DFT results

I4̄2d MgGeP₂(110) deposited on F4̄3m SiGe(110) was studied in r2SCAN+rVV10, where its reversible work per unit area to separate the interface into two free surfaces equals 2.34 J/m², its shortest cross-interface distance d_min equals 2.25 Å and its interface dipole equals -0.59 eV.
Within HSE06 with r2SCAN's spin-orbit shift, a WSeS/Mo₀.₅W₀.₅S₂ heterobilayer is found to have a calculated bandgap of Mo₀.₅W₀.₅S₂ of 2.051 eV and a calculated bandgap of WSeS of 1.904 eV.